| crystal | symmetry | case | functional | remark | result |
|---|---|---|---|---|---|
| gas-phase reaction SiFI3 → SiFI2 + I | - | - | ωB97M-V//PBE0-D3(BJ) in PySCF | - | 298 K enthalpy of reaction 281.9 kJ mol⁻¹ |
| In3AlAs4 | P-43m | interstitial Ti, an ordered alloy | r2SCAN+rVV10 with HSE06 band edges | a lower state may be missing; a charge may not be stable; a further charge may be stable | max. stable charge state q 4 e |
| InGaZnO$_4$ | P2/m | tungsten incorporated on the gallium sublattice (W$_{\mathrm{Ga}}$), chemically ordered cations, lowest-energy relaxed structure in each charge state | HSE06 | not checked against measurements | relaxation volume at charge +2, Fermi level at the top of the valence band 11.5 Å^3; relaxation volume (charge state +2, electron reservoir at the CBM) 18.9 Å^3 |
| the reaction RuCl2(CO)3* → RuCl2(CO)2* + CO* on Ru/Si-terminated CsCl-type RuSi(110) | - | - | harmonic transition-state theory on rev-vdW-DF2 | this method missed its lab check on barriers | log10 of the rate constant of the forward reaction in s⁻¹ at 200 °C 7.1; log10 of the rate constant of the forward reaction in s⁻¹ at 300 °C 8.1; log10 of the rate constant of the forward reaction in s⁻¹ at 400 °C 8.8; log10 of the reverse rate coefficient in s⁻¹ per surface site at 300 °C, for unit coverages of the reacting species 1.3; log10 of the reactive sticking coefficient at 300 °C 0.0 |
| IrSn$_2$ | Fm-3m | r2SCAN-relaxed structure | r²SCAN | - | ρ₀ × λ, isotropic constant electron mean free path 12.0 ×10⁻¹⁶ Ω m² |
| amorphous Ta$_2$O$_5$ sandwiched between TiN(001) electrodes with 5.2 additional O atoms/nm² | - | O atom (bonded to 1 Ti at 1.83 Å and 1 Ta at 1.86 Å with an angle of 121°; 1.8 Å into the amorphous Ta2O5 from the electrode's outer plane) in a stack | r2SCAN ΔSCF | atoms' shifts narrowly missed their lab check; one small model of the interface; the oxide's binding energies are probably too high | E$_B$(O 1s) relative to E$_F$, calibrated to one measured peak 529.75 eV |
| non-crystalline In–Ga–Zn oxide with [In]:[Ga]:[Zn] = 1:1:2 | - | O atom (neighbours In at 2.13 Å (which has 5 O), In at 2.21 Å (5 O), In at 2.23 Å (6 O), In at 2.27 Å (6 O); 2.52 Å from the defect) at interstitial H (charge -1; as H on metal; nearest metals Zn at 1.5 Å, In at 2.0 Å, In at 3.3 Å, Zn at 3.6 Å and In at 3.7 Å) | r2SCAN ΔSCF | not checked against measurements; a learned potential made the glass; usually not the lowest form at this charge; includes a lasting rearrangement of the glass; without the cell's charged background, about 0.2 eV higher per unit of positive charge | ΔBE(O 1s) relative to the O mean in the defect-free film -0.80 eV |
| initially bare monoclinic HfO2(-111), after adsorbing 5.3 HCl per nm² | - | 1.31 nm² cell | r2SCAN+rVV10 | a rebuilt layer, which a real surface needn't reach | ⟨q$_{Bader}$⟩ before modification, surface O sites taking up 2 added H -1.25 e; post-modification mean Bader charge of surface O bound to 2 added H -1.24 e; mean O–Hf back-bond length before modification, for back bonds that stay intact, surface O bonded to 2 of the added H 1.969 angstrom; d$_{bb}$(O–Hf), mean over intact back bonds, after modification, surface O bonded to 2 added H 2.292 angstrom |
| Ti-doped 180° (010) domain wall (Ti on the Hf site) in the polar orthorhombic Pca2_1 phase of HfO$_2$ | - | tetragonal order parameter of equal sign on both sides, polar layers in registry, charge q = 0, defect at (0, 0, 0) referred to the nonpolar parent cell, 53 Å² of wall per defect | r2SCAN on r2SCAN+rVV10 geometries | not checked against measurements | energy of attraction between the defect and the domain wall (negative if they repel) 0.316 eV; magnitude of ΔE between the domains on either side of the wall 0.000 eV |
| β-Si$_3$N$_4$(0001) surface with 6.0 NH$_2$/nm² and 6.0 NH/nm² | - | reaction N-H* + SiH3(NiPr2) → N-SiH2(NiPr2)* + H2 (first ligand exchange), slab area 1.50 nm² per cell | r2SCAN+rVV10 | - | E$_{HOMO}$ (slab, vs. vacuum, after reaction, any gas product removed) -4.35 eV; E$_{LUMO}$ − E$_{vac}$ of the slab after reaction, with any gaseous byproduct removed -0.57 eV; post-step minus pre-step surface dipole moment per cell (outward positive, any released gas excluded) -0.09 e Å |
| adsorbed Ni(PF$_3$)$_3$ on Al/Ni-terminated NiAl(110) | - | - | optB88-vdW//rev-vdW-DF2 | the same calculation in rev-vdW-DF2 missed its lab check | formation energy taking Ni(s), HF(g), PH$_3$(g) and H$_2$(g) as the reference states -7.22 eV |
| adsorbed cyclo[CH(SiI)CHCHCHCH] on the Si-terminated NbSi$_2$(10-12) surface | - | - | RPBE//rev-vdW-DF2 | the same calculation in rev-vdW-DF2 missed its lab check | ΔE$_{form}$ (ref. HI(g), SiH$_4$(g), CH$_4$(g), H$_2$(g)) 5.87 eV |
| gas-phase reaction SiCl(CH3)3 + SiH(NH2)3 → SiH(CH3)3 + SiCl(NH2)3 | - | second reactant: a molecular model of a hydride on nitride; surface modeled: silicon nitride | PBE0-D3(BJ)//ωB97X-D3(BJ) | not checked against measurements | enthalpy barrier at 298 K with respect to the free reactants on the singlet potential energy surface 133.7 kJ mol⁻¹ |
| an extra Zn atom in amorphous Si4O5N2 | - | charge +1, mean over cells' lowest sites | r²SCAN | a learned potential made the glass; charge or spin leaves the guest in some cells | Bader partial charge of zinc 0.92 e; total spin moment M$_{tot}$ 1 μ_B |
| single Hf atom on free-standing graphene with a three-atom vacancy | - | - | r2SCAN+rVV10 | this method missed its lab check | binding energy at the most stable site, relative to the free atom (positive = bound) 9.66 eV; transition-state energy for penetration relative to the free atom -9.64 eV; energy at the most stable site relative to bulk Hf -2.97 eV; energy of the penetration transition state referenced to bulk Hf -2.95 eV; ΔE at the most stable site, relative to an adatom on the defect-free sheet -8.02 eV; energy relative to an adatom on the pristine sheet at the transition state for passing through -8.00 eV |
| α-quartz SiO$_2$(0001) at a coverage of 9.7 F nm⁻² | - | etch step (*O)2SiF2 + HF(g) + HF(g) → (*O)SiF3 + *OH + HF(g) (HF breaking the Si-O back bond, with a second HF as the proton's relay), supercell cross-section 1.44 nm² | r2SCAN+rVV10 | - | post-reaction outward dipole of the simulation cell minus that of the pre-reaction surface (any gas-phase product excluded) -0.04 e Å |
| aqueous cleavage of the Si-N bond of Si(OSi(OH)3)(OH)2-NHSiH3 (a cluster model of nitride with silica on it) by acid hydrolysis with H3O⁺ | - | 3 additional explicit water molecules, 1 M etchant, associative mechanism | ωB97M-V/SMD//B3LYP-D4 | this method missed its lab check; ωB97M-V's Si-N barriers are far below those from measured etch rates | effective activation Gibbs energy at 25 °C (maximum rise above the lowest preceding minimum, reactants included) 42.1 kJ mol⁻¹; decadic logarithm of the Eyring–Polanyi rate per bond in s⁻¹ at 25 °C with etchant at 1 mol dm⁻³ 5.4; common logarithm of the per-bond second-order rate constant k$_2$ in L mol⁻¹ s⁻¹ (Eyring theory, 25 °C, infinite dilution) 5.4 |
| chlorine incorporated in place of oxygen in an amorphous Ga-Zn-O network (Ga-to-Zn ratio of 1 to 5) | - | mean value over the sites | HSE06 (relaxed in HSE06) | a learned potential made the glass; not checked against measurements; some of its traps are shallow in r2SCAN, and may ionise in a larger cell | E$_{CBM}$ - E(+/-) -0.17 eV |
| amorphous In-Ga-Zn oxide (In:Ga:Zn = 3:1:1) | - | O atom (bonded to 4 In; 3.68 Å from the defect) at interstitial H (charge -1; as a hydroxyl; nearest metals In at 2.7 Å, In at 2.8 Å, In at 2.9 Å, Ga at 2.9 Å and Zn at 3.1 Å) | HSE06 on r2SCAN geometries | such values missed their lab check; a learned potential made the glass; it may ionize in a larger cell; metals trap two of the electrons, and in HSE06 such forms are almost never as stable as charge +1; includes a lasting rearrangement of the glass | nuclear quadrupole coupling constant C_Q of ¹⁷O 3.05 MHz |
| pristine GaAs(110) | - | surface Ga atom (bonded to 3 As, and to Cl of the adsorbate; 0.5 Å below the adsorbate-free surface's top heavy atom) beside intact adsorbed HfCl4, adsorption density 0.74 nm⁻² | r2SCAN ΔSCF on r2SCAN+rVV10 geometries | its lab check passed, but had no case like this; its calibration, in a metal, may not carry over | gallium 2p3/2 ionisation energy referred to the adsorbate-free surface's vacuum level after calibration against a single measured line 1122.04 eV |
| Ru(0001) (clean surface) | - | reaction [C6H15O3Si]* + Ru(EtCp)(dmpd) → dmpd* + [C6H15O3Si]Ru(EtCp)* (Ru(EtCp)(dmpd) = (2,4-dimethylpentadienyl)(ethylcyclopentadienyl)ruthenium) at a full inhibitor layer of trimethoxy(propyl)silane (bound by Si(nPr)(OMe)3 → SiC6H15O3* + ½ H2; 1.9 per nm²), simulation cell cross-section 1.57 nm² | r2SCAN+rVV10 | not checked against measurements; from a constrained structure, not a true saddle | E$_{TS}$ − E(separated reactants) 3.44 eV; barrier height measured from the adsorbed state 4.21 eV |
| O-vacancy defect near the interface of an amorphous Al$_2$O$_3$ film on amorphous InGa$_3$Zn$_2$O$_8$ | - | interface 1, depth 1.9 Å into a-Al$_2$O$_3$, CN(Al) = 2, CN(Ga) = 1 | HSE06 | one site in one model; this method missed its lab check | 69Ga isotropic hyperfine interaction at the main spin-bearing atom, charge state +1 3218.0 MHz |
| diamond cubic Si | - | boron at a substitutional site adjacent to sulfur at a substitutional site (B$_{\mathrm{Si}}$–S$_{\mathrm{Si}}$), q = 0, S = 1/2, approximately C_3v symmetry | r2SCAN on HSE06 geometries | probably depends on the cell's size | total boron spin population 0.28 electrons; total sulfur spin population 0.02 electrons; total silicon spin population 0.69 electrons |
| hafnium at the Σ5 (310)[001] symmetric tilt grain boundary in bcc molybdenum | - | ground-state solute position, one solute per 0.78 nm² of boundary | r²SCAN | - | distance from the Hf solute to the nearest Mo atom 2.71 angstrom; Bader charge of the Hf solute 1.19 e; Voronoi volume V$_V$ of solute Hf 18.4 Å^3 |